First-principles data

[r²SCAN] CoPtF6 (P-31c), neutral Co vacancy, 48-atom cell: mean outward shift of the defect site's first shell of neighbours = 0.081 Å, largest shift of a host atom = 0.099 Å
[r²SCAN] GaAl4B3P8 (Cm), neutral Al vacancy (site 3 of 3), 32-atom cell (remark: doubtful: the cell, or its vacuum, may be too small for this result): mean outward shift of the defect site's first shell of neighbours = 0.134 Å, largest shift of a host atom = 0.727 Å
[r²SCAN] Ga3Y4Mg (P4/mmm), neutral vacancy on the Ga sublattice (V_Ga) (site 2 of 3), 32 atoms/cell: mean outward shift of the defect site's first shell of neighbours = -0.048 Å, largest shift of a host atom = 0.085 Å
[GGA-PBEsol] Sn2BaO3 (Pca21), neutral vacancy on the Sn sublattice (V_Sn) (site 2 of 2), 24 atoms/cell: mean outward shift of the defect site's first shell of neighbours = 0.310 Å, largest shift of a host atom = 0.844 Å
[r²SCAN] Ca3LaSn12 (P4/mmm), neutral Sn vacancy (site 3 of 5), 32-atom cell: mean outward shift of the defect site's first shell of neighbours = -0.045 Å, largest shift of a host atom = 0.227 Å
[r²SCAN] In4Ba9 (P-1), neutral vacancy on the In sublattice (V_In), 26 atoms/cell: mean outward shift of the defect site's first shell of neighbours = 0.113 Å, largest shift of a host atom = 0.302 Å
[r²SCAN] CdBeGe2As4 (I-4), neutral As on the Cd site (As_Cd), 32 atoms/cell: mean outward shift of the defect site's first shell of neighbours = 0.028 Å, largest shift of a host atom = 0.065 Å
[r2SCAN+D3(BJ)] Mo3VS5Se3 (P3m1), neutral Mo vacancy (site 1 of 3), 36-atom cell: mean outward shift of the defect site's first shell of neighbours = 0.006 Å, largest shift of a host atom = 0.167 Å
[r²SCAN] SnAg6Au5 (Immm), neutral vacancy on the Au sublattice (V_Au) (site 2 of 3), 36 atoms/cell: mean outward shift of the defect site's first shell of neighbours = -0.043 Å, largest shift of a host atom = 0.083 Å
[r²SCAN] AgCuIn2Bi2 (F222), neutral Bi-on-Ag antisite, 36-atom cell: mean outward shift of the defect site's first shell of neighbours = 0.175 Å, largest shift of a host atom = 0.254 Å
[r²SCAN] Ge7C (P-43m), neutral vacancy on the Ge sublattice (V_Ge) (next to 4 Ge), 32 atoms/cell: mean outward shift of the defect site's first shell of neighbours = -0.348 Å, largest shift of a host atom = 0.400 Å
[r²SCAN] SnZnAg2S2Te2 (Fmm2), neutral vacancy on the Ag sublattice (V_Ag), 32 atoms/cell: mean outward shift of the defect site's first shell of neighbours = -0.146 Å, largest shift of a host atom = 0.223 Å
[r²SCAN] Al2Sc3YN6 (P-3m1), neutral vacancy on the N sublattice (V_N) (next to 3 Al and 3 Y), 48 atoms/cell: mean outward shift of the defect site's first shell of neighbours = 0.066 Å, largest shift of a host atom = 0.099 Å
[r2SCAN+D3(BJ)] ZrHfSSe3 (P3m1), neutral vacancy on the S sublattice (V_S) (next to 3 Zr), 48 atoms/cell: mean outward shift of the defect site's first shell of neighbours = 0.075 Å, largest shift of a host atom = 0.076 Å
[r²SCAN] Al3IrRu2Sc3 (P-62m), neutral vacancy on the Ru sublattice (V_Ru), 27 atoms/cell: mean outward shift of the defect site's first shell of neighbours = 0.061 Å, largest shift of a host atom = 0.104 Å
[r²SCAN] Ti4ZrHfN6 (P3m1), neutral vacancy on the N sublattice (V_N) (site 2 of 6), 48 atoms/cell: mean outward shift of the defect site's first shell of neighbours = 0.042 Å, largest shift of a host atom = 0.073 Å